We ran ωB97X-D3(BJ) on gaseous RhOBr (name: bromooxorhodium) and found that its Hirshfeld charge on the Rh atom is 0.49 e, its Hirshfeld charge on the O atom is -0.25 e, its Hirshfeld charge on the Br atom is -0.24 e, its Hirshfeld spin population on the Rh atom is 1.27, its Hirshfeld spin population on the O atom is 0.68 and its Hirshfeld spin population on the Br atom is 0.04.
We ran r2SCAN with HSE06 band edges on strontium incorporated on the tantalum sublattice (SrTa) in B-O5Ta2 (C2/c) (μi = μi(pure element) for every species) (remark: not converged with the cell's size; not checked against measurements) and found that its formation energy with Fermi level in mid gap is 5.41 eV and its most stable charge with Fermi level in mid gap is -3 e.
When Ge in place of one Ru atom 2.1 Å below the Ru(0001) surface is calculated with rev-vdW-DF2 (remark: this method missed its lab check on pure metals), the substitution energy (Ge taken from solid Ge, Ru returned to solid Ru) is 0.19 eV and the segregation energy (from the like site 4.2 Å deep, negative if this site is favored) is -0.12 eV.
When the reaction N-H* + HfI4 → N-HfI3* + HI on β-Si3N4(0001) with 6.0 OH and 6.0 NH per nm² (1.50 nm² cell, gas at 10 Pa) is calculated with transition-state theory on ωB97M-V//r2SCAN+rVV10 (remark: r2SCAN+rVV10 missed its lab check on sticking probabilities; includes a surface proton's move; other bonds change too; the saddle may be that of another motion; the slab has a lower form; with estimated vibrations), the log10 of the rate constant of the reaction from the adsorbed state in s⁻¹ (250 °C) is -10.4.
We ran PBE0-D3(BJ) on r2SCAN+rVV10 geometries on one N2 molecule in a-SiC:H with 42 at.% H (modeled as Si40C44H60) (remark: not checked against measurements; the glass is a bond-switching model; in some cells the top is approximate, as no saddle converged) and found that its barrier to permeation (highest point of the easiest path through the glass, relative to the free gas, median over 5 cells) is 1.88 eV and its barrier to diffusion (highest point of the easiest path through the glass, relative to the lowest site, median over 5 cells) is 1.73 eV.
When the gas-phase dissociative electron attachment e⁻ + TaOBr → TaO⁻ + Br is calculated with r2SCAN-D4//ωB97X-D3(BJ) (remark: not checked against measurements; a ground state's spin is unsure), the thermochemical threshold energy at 0 K is 3.16 eV.
When a gain peak (mostly the O-H stretch of OH bonded to Hf and Si) in the infrared difference spectrum (after less before, reacting groups only, field normal to the surface, 20 cm-1 line width) of the step O-H* + Hf(OMe)4 → O-Hf(OMe)3* + MeOH on α-cristobalite SiO2(101) with 4.9 single silanols per nm² (1.6 nm² cell) is calculated with r2SCAN+rVV10 (remark: such values missed their lab check in r2SCAN+rVV10; the product may have lower forms), the harmonic wavenumber is 3676 cm-1.
We ran PBEsol ΔSCF on r2SCAN+rVV10 geometries on a C atom (bonded to 3 H and C) of intact adsorbed Pt(MeCp)Me3 on bare (001) surface of C54-TiSi2 (coverage 0.64 × 10¹⁴ cm⁻²) (remark: its lab check passed, but had no case like this; the thin slab distorts; the surface is metastable, as it has a lower form; partly dissociated, with a bond stretched by over 18%; at best metastable, as a reacted form is lower) and found that its core-level C 1s binding energy (from the Fermi level, calibrated to one measured line) is 285.12 eV.
We ran ωB97M-V//ωB97X-D3(BJ) on gaseous Me2S (name: dimethyl sulfide) and found that its S 3p share of the orbital emptied by vertical ionization is 88 %, its H 1s share of the orbital emptied by vertical ionization is 10 % and its root-mean-square radius of the orbital emptied by vertical ionization is 1.5 Å.
When B on N's site beside a vacancy of N in free-standing monolayer h-BN is calculated with HSE06 hybrid DFT (remark: the conduction band edge is a weakly bound state; such values missed their lab check), the transition level below conduction band (+1/0) is 4.45 eV and the transition level below conduction band (0/-1) is 1.65 eV.
We ran DD-r2SCAN on phosphorus incorporated on the aluminum sublattice (PAl) in α-Al2O3 (R-3c) (overall spin moment 1 μB when the defect charge is -1, 0 μB when it is -2) (remark: such values missed their lab check) and found that its vertical emission energy if radiative (electron capture at charge -1) is 1.00 eV, its vertical photoionization energy (electron release from charge -2) is 4.94 eV, its vertical emission energy if radiative (hole capture at charge -2) is 5.21 eV and its vertical photoionization energy (hole release from charge -1) is 9.15 eV.
We ran r2SCAN meta-GGA on a free-standing 1.15 nm diameter [110] nanowire of NiAl (Pm-3m) (36 atoms per repeat, as Al18Ni18) (remark: magnetic here, unlike the bulk, perhaps spuriously; functionals differ widely on its moments; its moments gain little, and may vanish with more k-points) and found that its largest atomic magnetic moment is 0.22 μB, its lowest atomic magnetic moment (negative if opposed to the largest) is 0.00 μB and its net sum of the atomic magnetic moments (per 36-atom cell) is 0.47 μB.